Task: estimate the B2GP-PLYP-D3(BJ)//ωB97X-D3(BJ) result for gas-phase dissociative attachment (e + Cr(C6H6)(CO)3 → C6H6 + Cr(CO)3⁻) (remark: not checked against measurements; the double hybrid and the other functionals disagree; a ground state's spin is unsure).
Answer: thermochemical threshold at 0 K 3.28 eV